Simulation summary

At the DFT (r2SCAN) level, Ru_{i} in monoclinic hafnium oxide (total magnetic moment 0 μB for q = 0 and 1 μB for q = -1, metastable configuration at q = 0) (remark: a lower electronic state was found; one charge is never the lowest (negative U); such energies were too low in their lab check) shows a vertical excitation energy from the defect level to the CBM, initial charge state -1 of 2.53 eV.